{"formula": "4H-carborundum", "sg": "P6₃mc, No. 186", "case": "Re dopant on a Si site, 4H polytype, hexagonal (h) Si site, charge +1, 2 unpaired electrons", "xc": "r2SCAN + T-matrix", "remark": "not checked against measurements; the defect's scattering is probably a little low; a charged defect's resonance can depend on the cell's size; leaves out scattering by the defect's spin or reorientation", "lowest-lying phonon scattering resonance frequency, phase-shift derived, sharp or broad [THz]": 3.8}
{"formula": "alpha-Al2O3", "sg": "R-3c", "case": "interstitial Cu, charge +1", "xc": "HSE06 (partly with r2SCAN force constants) + T-matrix", "remark": "not checked against measurements; the defect's scattering is probably a little low; a charged defect's resonance can depend on the cell's size", "lowest-lying phonon scattering resonance frequency, phase-shift derived, sharp or broad [THz]": 2.3}
{"formula": "α-Ga2O3", "sg": "R-3c", "case": "P on Ga's site, neutral", "xc": "PBEsol (partly with r2SCAN force constants) + T-matrix", "remark": "not checked against measurements", "lowest-lying phonon scattering resonance frequency, phase-shift derived, sharp or broad [THz]": 3.9}
{"formula": "zinc blende GeSi", "case": "W dopant on a Ge site, ordered model, charge -2", "xc": "PBEsol (partly with r2SCAN force constants) + T-matrix", "remark": "not checked against measurements; from a small supercell, whose images affect the defect strongly; the real, disordered material conducts heat much less well", "lowest-lying phonon scattering resonance frequency, phase-shift derived, sharp or broad [THz]": 2.1}
{"formula": "diamond (carbon)", "case": "substitutional vanadium, charge +1, V relaxed off the site", "xc": "PBEsol (partly with r2SCAN force constants) + T-matrix", "remark": "not checked against measurements; from a small supercell, whose images affect the defect strongly", "lowest-lying phonon scattering resonance frequency, phase-shift derived, sharp or broad [THz]": 9.1}
{"formula": "cubic indium monoarsenide", "sg": "F4̄3m, No. 216", "case": "Ti dopant on an In site, charge +1", "xc": "r2SCAN + T-matrix", "remark": "not checked against measurements; the defect's scattering is probably a little low; a charged defect's resonance can depend on the cell's size; the host's gap nearly or wholly closes in this functional", "lowest-lying phonon scattering resonance frequency, phase-shift derived, sharp or broad [THz]": 2.4}
{"formula": "wurtzite gallium mononitride", "sg": "P6₃mc, No. 186", "case": "Mn dopant on a Ga site, neutral, 4 unpaired electrons", "xc": "HSE06 (partly with r2SCAN force constants) + T-matrix", "remark": "not checked against measurements; leaves out scattering by the defect's spin or reorientation; from a small supercell, whose images affect the defect strongly", "lowest-lying phonon scattering resonance frequency, phase-shift derived, sharp or broad [THz]": 3.7}
{"formula": "zinc blende indium monophosphide", "sg": "F4̄3m, No. 216", "case": "F at an interstitial site, charge -1", "xc": "r2SCAN + T-matrix", "remark": "not checked against measurements; the defect's scattering is probably a little low; a charged defect's resonance can depend on the cell's size", "lowest-lying phonon scattering resonance frequency, phase-shift derived, sharp or broad [THz]": 3.1}
{"formula": "β-trisilicon tetranitride", "case": "K dopant on a Si site, charge -3, K relaxed off the site, like an interstitial beside a vacancy", "xc": "r2SCAN + T-matrix", "remark": "not checked against measurements; the defect's scattering is probably a little low; a charged defect's resonance can depend on the cell's size; this method makes the pure crystal's conductivity far too high; rough, as a distortion around the defect is nearly unstable", "lowest-lying phonon scattering resonance frequency, phase-shift derived, sharp or broad [THz]": 3.0}
{"formula": "bixbyite diindium trioxide", "case": "Ba dopant on an In site, S6-symmetric In site, charge -1", "xc": "HSE06 (partly with r2SCAN force constants) + T-matrix", "remark": "not checked against measurements; the defect's scattering is probably a little low; a charged defect's resonance can depend on the cell's size; rough, as an atom is too loosely held to be harmonic", "lowest-lying phonon scattering resonance frequency, phase-shift derived, sharp or broad [THz]": 0.96}
{"formula": "w-aluminium nitride", "case": "Ru dopant on an Al site, charge -2, 3 unpaired electrons", "xc": "HSE06 (partly with r2SCAN force constants) + T-matrix", "remark": "not checked against measurements; the defect's scattering is probably a little low; a charged defect's resonance can depend on the cell's size; leaves out scattering by the defect's spin or reorientation", "lowest-lying phonon scattering resonance frequency, phase-shift derived, sharp or broad [THz]": 2.8}
{"formula": "rock salt magnesium monoxide", "case": "Sn dopant on a Mg site, charge +2", "xc": "r2SCAN + T-matrix", "remark": "not checked against measurements; the defect's scattering is probably a little low; a charged defect's resonance can depend on the cell's size", "lowest-lying phonon scattering resonance frequency, phase-shift derived, sharp or broad [THz]": 5.3}
{"formula": "cubic boron monoarsenide", "case": "Cu dopant on a B site, charge -2", "xc": "HSE06 (partly with r2SCAN force constants) + T-matrix", "remark": "not checked against measurements", "lowest-lying phonon scattering resonance frequency, phase-shift derived, sharp or broad [THz]": 3.5}
{"formula": "monoclinic zirconium(IV) oxide", "sg": "P2₁/c, No. 14", "case": "H at an interstitial site, charge +1", "xc": "PBEsol (partly with r2SCAN force constants) + T-matrix", "remark": "not checked against measurements; the defect's scattering is probably a little low; a charged defect's resonance can depend on the cell's size; the host's anharmonic force constants fit less well than usual", "lowest-lying phonon scattering resonance frequency, phase-shift derived, sharp or broad [THz]": 9.6}
{"formula": "alpha-beryllium monoxide", "case": "H dopant on an O site, charge +1", "xc": "r2SCAN + T-matrix", "remark": "not checked against measurements; the defect's scattering is probably a little low; a charged defect's resonance can depend on the cell's size", "lowest-lying phonon scattering resonance frequency, phase-shift derived, sharp or broad [THz]": 6.3}
{"formula": "zinc blende aluminum monophosphide", "case": "F dopant on a P site, charge +2, F relaxed off the site", "xc": "HSE06 (partly with r2SCAN force constants) + T-matrix", "remark": "not checked against measurements; the defect's scattering is probably a little low; a charged defect's resonance can depend on the cell's size", "lowest-lying phonon scattering resonance frequency, phase-shift derived, sharp or broad [THz]": 6.5}
{"formula": "zinc blende boron monophosphide", "case": "Cr dopant on a B site, neutral, 3 unpaired electrons", "xc": "r2SCAN + T-matrix", "remark": "not checked against measurements; leaves out scattering by the defect's spin or reorientation; rough, as its electronic state depends on the k-points", "lowest-lying phonon scattering resonance frequency, phase-shift derived, sharp or broad [THz]": 2.2}
{"formula": "rhombohedral IGZO", "sg": "R3m, No. 160", "case": "P dopant on an O site, ordered model, (3 Ga + 1 Zn)-coordinated O site, charge +1, P relaxed off the site", "xc": "r2SCAN + T-matrix", "remark": "not checked against measurements; the defect's scattering is probably a little low; a charged defect's resonance can depend on the cell's size; the real, disordered material conducts heat much less well", "lowest-lying phonon scattering resonance frequency, phase-shift derived, sharp or broad [THz]": 2.2}
{"formula": "m-hafnium(IV) oxide", "case": "vacancy on the Hf sublattice, charge -4", "xc": "r2SCAN + T-matrix", "remark": "not checked against measurements; the defect's scattering is probably a little low; a charged defect's resonance can depend on the cell's size; the change in the bonds probably reaches beyond the atoms calculated; the host's anharmonic force constants fit less well than usual; a lower structure may have been missed; this charge state may not be the stable one", "lowest-lying phonon scattering resonance frequency, phase-shift derived, sharp or broad [THz]": 3.0}
{"formula": "BN", "sg": "F-43m", "case": "vacancy on N's site, charge +3", "xc": "HSE06 (partly with r2SCAN force constants) + T-matrix", "remark": "not checked against measurements; the defect's scattering is probably a little low; a charged defect's resonance can depend on the cell's size; a lower structure may have been missed; this charge state may not be the stable one", "lowest-lying phonon scattering resonance frequency, phase-shift derived, sharp or broad [THz]": 13}
{"formula": "zinc blende aluminium arsenide", "case": "W dopant on an Al site, charge +1, 2 unpaired electrons", "xc": "r2SCAN + T-matrix", "remark": "not checked against measurements; the defect's scattering is probably a little low; a charged defect's resonance can depend on the cell's size; leaves out scattering by the defect's spin or reorientation", "lowest-lying phonon scattering resonance frequency, phase-shift derived, sharp or broad [THz]": 2.1}
{"formula": "diamond-cubic germanium", "case": "Zn at an interstitial site, neutral", "xc": "r2SCAN + T-matrix", "remark": "not checked against measurements; sensitive to a small gap between the defect's levels", "lowest-lying phonon scattering resonance frequency, phase-shift derived, sharp or broad [THz]": 1.7}
{"formula": "zinc blende gallium monophosphide", "case": "Cl dopant on a P site, neutral, Cl relaxed off the site", "xc": "HSE06 (partly with r2SCAN force constants) + T-matrix", "remark": "not checked against measurements; rough, as an atom is too loosely held to be harmonic", "lowest-lying phonon scattering resonance frequency, phase-shift derived, sharp or broad [THz]": 1.5}
{"formula": "cubic zinc telluride", "case": "Ge dopant on a Zn site, neutral", "xc": "r2SCAN + T-matrix", "remark": "not checked against measurements", "lowest-lying phonon scattering resonance frequency, phase-shift derived, sharp or broad [THz]": 0.98}
{"formula": "c-elemental silicon", "case": "substitutional F, charge +1, F relaxed off the site", "xc": "HSE06 (partly with r2SCAN force constants) + T-matrix", "remark": "not checked against measurements; from a small supercell, whose images affect the defect strongly; rough, as an atom is too loosely held to be harmonic; rough, as it relaxed to another structure than r2SCAN's; that move may be an artifact of one k-point; rough, as its distortion may be an artifact of one k-point", "lowest-lying phonon scattering resonance frequency, phase-shift derived, sharp or broad [THz]": 1.2}